Within r2SCAN, ScZn2BiO6 (space group R3) is found to have a m$_e$* of 0.36 m_e. BSi$_2$As (space group I$\bar{4}$2d) (at the lattice parameters of BSi$_2$P) was studied in PBEsol, where its DOS within ~0.2 eV of E$_F$ equals 0.053 states/eV per atom. Within HSE06, Cu$_3$Co$_4$Ge$_2$ (space group P$\bar{3}$m1) is found to have a magnetization M of 0.85 μB per atom. Within r2SCAN, Sr$_2$Cd$_4$AlInSi$_2$ (space group C2) (under an applied pressure of 1 GPa) (remark: without LO-TO splitting) is found to have a highest Γ-point phonon frequency of 320 cm⁻¹. HfNiZn$_2$ (space group F$\bar{4}$3m) was studied in PBEsol, where its ΔH$_f$ equals -0.31 eV/atom. ZrVW$_4$ (space group F$\bar{4}$3m) was studied in PBEsol, where its K$_0$ equals 236 GPa. Within r2SCAN, HfSi3C4 (space group P-4m2) (remark: doubtful) is found to have a one-third of the trace of the high-frequency dielectric tensor of 8.581 and a zero-frequency electronic refractive index (directional average) of 2.929. Within LDA, BaSiO3 (space group R-3m) (+1.2% biaxial strain in the (11-20) plane) is found to have a calculated direct band gap of 3.523 eV.